Simulation summary

When ordered P-for-Ru substitution (1 per 16 Ru sites) in Ru (space group P6_3/mmc) (neutral Ru15P cell of symmetry Pm) is calculated with DFT (r2SCAN), the average lattice parameter a referred to the host unit cell is 2.697 Å and the mean cell parameter c, normalised to the host cell is 4.270 Å.

When ordered Ti-for-Mo substitution (1 per 16 Mo sites) in Mo (space group Im-3m) (neutral Mo15Ti supercell, space group Pm-3m) is calculated with DFT-PBEsol, the average lattice parameter a referred to the host unit cell is 3.129 Å.

We ran DFT (r2SCAN) on ordered S-for-Ge substitution (1 per 16 Ge sites) in Ge (space group Fd-3m) (charge-neutral Ge15S cell with R3m symmetry) and found that its average lattice parameter a referred to the host unit cell is 5.710 Å.